We ran r2SCAN meta-GGA on a dilute Nb solute in FeCo4 (I4/m) and found that its Nb solution enthalpy is 0.71 eV, its Nb dissolution enthalpy under solute-saturated conditions is 0.96 eV and its Nb solute misfit volume ΔV is 7.4 Å3. When a dilute Nb impurity in HfRhSi (Pnma) is calculated with r2SCAN meta-GGA, the Nb solution enthalpy is -1.14 eV, the Nb dissolution enthalpy under solute-saturated conditions is -0.03 eV and the Nb solute misfit volume ΔV is -3.1 Å3. When a dilute Nb impurity in Mo4N3 (Imm2) is calculated with r2SCAN meta-GGA, the Nb solution enthalpy is -1.23 eV, the Nb dissolution enthalpy under solute-saturated conditions is 0.37 eV and the Nb solute misfit volume ΔV is 1.8 Å3. When a dilute Nb impurity in V6Fe7 (R-3m) is calculated with r2SCAN meta-GGA, the Nb solution enthalpy is -0.22 eV, the Nb dissolution enthalpy under solute-saturated conditions is -0.15 eV and the Nb solute misfit volume ΔV is 3.6 Å3.